Computed values

Calculations on a (010)-oriented Zr₂ZnAl surface [#38] (5.0-Å-thick slab) with BEEF-vdW yield a density of states within about 0.2 eV of the Fermi energy of 1.264 states/eV per atom.
Calculations on Ru3IrCo3 [P3m1] with OFR2 yield a density of states within about 0.4 eV of the Fermi energy of 1.055 states/eV per atom, a spin polarisation in the vicinity of the Fermi level of -13.95 % and a largest local magnetic moment (spin contribution) of 1.772 μB.
With GGA-PBEsol, we obtain for BaSrGe2N4 [I-4] a CBM effective mass of 0.30 m₀.
Calculations on RbScGaF₇ [#38] with GGA-PBEsol yield a VRH shear modulus G of 35.22 GPa, a VRH Young's modulus of 93.16 GPa, a highest Gamma-point phonon wavenumber of the calculated cell of 545.8 cm^-1, a VRH Poisson's ratio of 0.322, a polycrystalline P-wave velocity of 5.712 km s⁻¹ and a speed of sound (shear waves, polycrystal) of 2.925 km s⁻¹.
With r²SCAN, we obtain for a (10-10)-oriented Hf₃Co₂Au₃ surface [#189] (6.0-Å-thick slab) a density of states within about 0.2 eV of the Fermi energy of 0.607 states/eV per atom.
With DFT-LDA, we obtain for a neutral germanium vacancy defect in A15 Mo₃Ge (32-site supercell) a density of states within about 0.4 eV of the Fermi energy of 0.490 states/eV per atom.
With r2SCAN+SOC, we obtain for the (101) surface of Zr4CoGa [P4/mcc] (8.3 Å film) (remark: doubtful: it includes the strain energy of another functional's geometry) a surface energy σ of 1.78 J/m2.
With r²SCAN, we obtain for substitutional titanium on the vanadium site in VCrB₂ [#38] (1 out of 7) a density of states within about 0.4 eV of the Fermi energy of 0.475 states/eV per atom.
With r2SCAN+D3(BJ), we obtain for substitutional nitrogen on the carbon site (site 3 of 3) in Hf₄NbC₅ [#166] (1 out of 20) a density of states within about 0.4 eV of the Fermi energy of 0.197 states/eV per atom.
Calculations on substitutional gold on the cobalt site (next to 9 Co, 1 Fe and 2 Ni) in FeCo₇Ni₂ [#2] (1 out of 21) with vdW-DF-C09 yield a density of states within about 0.4 eV of the Fermi energy of 1.129 states/eV per atom, a spin polarisation in the vicinity of the Fermi level of -58.89 %, a net magnetic moment of the simulation cell (spin only) of 43.92 μB and a largest local magnetic moment (spin contribution) of 2.614 μB.
Calculations on the (11-20) surface of Sr2CN2F2 [P-3m1] (10.0 Å film) with GAM yield a conduction band minimum below the vacuum level of 1.18 eV.
Calculations on the (110) surface of CaY2Cu [P4/mmm] (12.4 Å film) with DFT-LDA (remark: doubtful: it includes the strain energy of another functional's geometry) yield a surface energy σ of 0.89 J/m2.